DFT results

Compound, Space group, Case, Functional, Density of states within about 0.4 eV of the Fermi level [states/eV per atom], Energy relative to the Cmc21 order with 40% unlike pairs [meV/atom]
ordered Zr0.25Hf0.75Si, "Cmc21, #36", "Cmc21 ordered phase, 50% dissimilar pairs", r2SCAN, 0.254, 0.368